DFT results

The (100) surface of FeB-type zirconium monosilicide (t_film = 13.9 Å) was studied in r²SCAN (remark: doubtful: it includes the strain energy of another functional's geometry), where its surface energy equals 2.49 J/m².
Within PET-OMAD-S (machine-learned potential), the (11-20) surface of rhombohedral C1 N1 Ti2 in R-3m (t_film = 7.5 Å) is found to have a surface energy of 3.48 J/m².
Within GGA-PBE, a neutral arsenic monovacancy (V_As) in hexagonal As1 Cu1 Na1 in P63/mmc (24-atom host supercell, chemical potentials taken from the elemental phases) (remark: doubtful: the cell, or its vacuum, may be too small for this result) is found to have a formation energy of 1.35 eV.
Within r2SCAN+D3(BJ), a neutral arsenic monovacancy (V_As) in orthorhombic As1 Ga3 N2 in Cmc21 (36-atom host supercell, chemical potentials taken from the elemental phases) (remark: doubtful: it includes the strain energy of another functional's geometry) is found to have a formation energy of 3.71 eV.